[r2SCAN + harmonic transition-state theory] an O vacancy near the interface of amorphous HfO2 on amorphous SiO2, 1.4 Å into the amorphous SiO2 from interface 2, total charge +1, reaction: H in the O vacancy → the vacancy + H on a nearby anion (remark: one path at one site in one model; an end point may not be fully relaxed; may include a change elsewhere in the stack; more than one step, with one saddle converged; the reactants have a lower arrangement; only H's modes are counted; no tunnelling; not checked against measurements): ratio of forward rate constants for H and D, kf(H)/kf(D), at 125 °C = 2.1, ratio of forward rate constants for H and D, kf(H)/kf(D), at 400 °C = 1.7